Simulation summary

Within GGA-PBE, PbSnSTe (R3m) (remark: without LO-TO splitting) is found to have a highest optical phonon frequency at Γ of 160 cm-1. BaPbSSe (R3m) was studied in SevenNet-0 (machine-learned potential) (remark: without LO-TO splitting), where its highest optical phonon frequency at Γ equals 189 cm-1. monoclinic Ge₃SSeTe (No. 8) was studied in MACE-MPA-0 (machine-learned potential) (remark: without LO-TO splitting), where its highest optical phonon frequency at Γ equals 234 cm-1. Within GGA-PBE, rhombohedral AlGa₄As₅ (No. 160) (remark: without LO-TO splitting) is found to have a highest optical phonon frequency at Γ of 358 cm-1. Within SevenNet-0 (machine-learned potential), In3PAsSb (P3m1) (remark: without LO-TO splitting) is found to have a highest optical phonon frequency at Γ of 281 cm-1. orthorhombic Na₂K₃Cl₅ (No. 71) was studied in PET-OMat-S+D3(BJ) (machine-learned potential) (remark: without LO-TO splitting), where its highest optical phonon frequency at Γ equals 208 cm-1. rhombohedral Al₄CuPt (No. 166) was studied in PET-MAD-S 1.6 (machine-learned potential) (remark: without LO-TO splitting), where its highest optical phonon frequency at Γ equals 287 cm-1. trigonal ZnCdMgO₃ (No. 156) was studied in GGA-PBEsol (remark: without LO-TO splitting), where its highest optical phonon frequency at Γ equals 589 cm-1. Within PET-MAD-S 1.6+D3(BJ) (machine-learned potential), monoclinic CuAgF₄ (No. 14) (remark: without LO-TO splitting) is found to have a highest optical phonon frequency at Γ of 609 cm-1. trigonal Hg₂SSe (No. 156) was studied in PET-MAD-S 1.6 (machine-learned potential) (remark: without LO-TO splitting), where its highest optical phonon frequency at Γ equals 238 cm-1. Within SevenNet-l3i5 (machine-learned potential), monoclinic NiRuGe₂ (No. 4) (remark: without LO-TO splitting) is found to have a highest optical phonon frequency at Γ of 280 cm-1. Within PET-OMat-S (machine-learned potential), orthorhombic ZrHfSi₂ (No. 26) (remark: without LO-TO splitting) is found to have a highest optical phonon frequency at Γ of 388 cm-1. orthorhombic Ga₂In₃PAs₄ (No. 44) was studied in PET-OMAD-S (machine-learned potential) (remark: without LO-TO splitting), where its highest optical phonon frequency at Γ equals 317 cm-1. Within PET-MAD-S 1.6 (machine-learned potential), hexagonal ZrSiC₂ (No. 186) (remark: without LO-TO splitting) is found to have a highest optical phonon frequency at Γ of 828 cm-1. tetragonal AlCu₂Ti (No. 99) was studied in PET-OMAD-S (machine-learned potential) (remark: without LO-TO splitting), where its highest optical phonon frequency at Γ equals 300 cm-1. Within GGA-PBE, tetragonal AgLi₄Cl₅ (No. 139) (remark: without LO-TO splitting) is found to have a highest optical phonon frequency at Γ of 341 cm-1. HfZrN2 (P-6m2) was studied in PET-OMat-S (machine-learned potential) (remark: without LO-TO splitting), where its highest optical phonon frequency at Γ equals 626 cm-1. trigonal NbVCN (No. 156) was studied in GGA-PBEsol (remark: without LO-TO splitting), where its highest optical phonon frequency at Γ equals 701 cm-1. Within MACE-MPA-0 (machine-learned potential), LaNiBP (P4/nmm) (remark: without LO-TO splitting) is found to have a highest optical phonon frequency at Γ of 542 cm-1. orthorhombic NiCo₂Fe₃ (No. 65) was studied in MEAM (force field) (remark: doubtful: it relaxed to a cell whose proportions differ from the given one's by over 8%; without LO-TO splitting), where its highest optical phonon frequency at Γ equals 305 cm-1. Within SevenNet-0 (machine-learned potential), CoNiCu2 (I-4m2) (remark: without LO-TO splitting) is found to have a highest optical phonon frequency at Γ of 232 cm-1. orthorhombic Al₂Sc₃N₅ (No. 71) was studied in GGA-PBE (remark: without LO-TO splitting), where its highest optical phonon frequency at Γ equals 720 cm-1. In4AlP4As (R3m) was studied in PET-OMAD-S (machine-learned potential) (remark: without LO-TO splitting), where its highest optical phonon frequency at Γ equals 425 cm-1. Within PET-OMat-S+D3(BJ) (machine-learned potential), monoclinic Al₂InAsSb₂ (No. 8) (remark: without LO-TO splitting) is found to have a highest optical phonon frequency at Γ of 343 cm-1.